Calculated properties

- Sr2GeP2 [P2_1/c]: r2SCAN+rVV10 electron effective mass along a direction 4° from [001] 0.29 mₑ, electron effective mass along [010] 0.62 mₑ, CB effective mass me* at 4° from the a* direction 4.0 mₑ
- rubidium neptunium titanium oxide (RbNpTiO5) [C2/c]: r²SCAN electron effective mass along a direction 4° from [001] 1.5 mₑ, electron effective mass along [010] 18 mₑ, CB effective mass me* at 4° from the a* direction 27 mₑ
- sodium neptunium tungsten oxide (NaNpW2O8) [I-4]: r²SCAN conduction-band effective mass parallel to the ab plane 1.6 mₑ, effective mass of electrons along the crystallographic c axis 9.9 mₑ
- silver mercury iridium fluoride (Ag2HgIrF8) [P2/m]: r²SCAN electron effective mass along [010] 27 mₑ, electron effective mass along [101] 29 mₑ
- Ag2Mo3O9(SeO3) [P2_1/c]: r²SCAN effective mass of electrons along the crystallographic c axis 2.3 mₑ, electron effective mass along [010] 4.2 mₑ
- K2Na2IO6 [C2/m]: r²SCAN conduction-band effective mass at 4° from [101] 8.3 mₑ, electron effective mass along [010] 16 mₑ
- thallium hafnium bromide (Tl2HfBr6) [R-3]: r2SCAN+rVV10 conduction-band effective mass parallel to the ab plane 2.0 mₑ, effective mass of electrons along the crystallographic c axis 1.7 mₑ
- SrMnGe2S6 [C2/c]: r2SCAN+rVV10 electron effective mass along a direction 12° from [001] 2.6 mₑ, electron effective mass along [010] 2.8 mₑ, CB effective mass me* at 12° from the a* direction 5.9 mₑ
- ordered Na1.5Li0.5CeO3 [C2/m]: r²SCAN electron effective mass along a 15 mₑ, electron effective mass along [010] 15 mₑ
- TlGeCl3 [P2_1/m]: r2SCAN+rVV10 conduction-band effective mass at 3° from the a axis 0.54 mₑ, electron effective mass along [010] 0.97 mₑ, me* (3° from c*) 12 mₑ
- Na2Pb2MgO6 [C2/m]: r²SCAN conduction-band effective mass at 2° from the a axis 0.32 mₑ, electron effective mass along [010] 0.33 mₑ, me* (2° from c*) 0.52 mₑ
- sodium copper gold arsenide (Na4CuAuAs2) [C2/m]: r²SCAN electron effective mass along a direction 7° from [001] 0.10 mₑ, electron effective mass along [010] 0.79 mₑ, CB effective mass me* at 7° from the a* direction 0.93 mₑ
- HgCr2(P2O7)2 [P-1]: r2SCAN+U conduction-band effective mass at 4° from [110] 0.84 mₑ, conduction-band effective mass at 18° from [1−1−1] 2.0 mₑ, conduction-band effective mass at 9° from [101] 2.9 mₑ
- Tl2VBrCl5 [Imm2]: r2SCAN+U+rVV10 electron effective mass along [010] 1.6 mₑ, electron effective mass along a 2.6 mₑ, effective mass of electrons along the crystallographic c axis 42 mₑ
- Lu(NO3)(OH)2 [P2_1]: r2SCAN+rVV10 electron effective mass along [010] 5.5 mₑ, CB effective mass me* at 5° from the a* direction 12 mₑ, electron effective mass along a direction 5° from [001] 41 mₑ
- ordered Na0.5Li0.5InTe2 [I-4]: r2SCAN+rVV10 conduction-band effective mass parallel to the ab plane 0.26 mₑ, effective mass of electrons along the crystallographic c axis 0.29 mₑ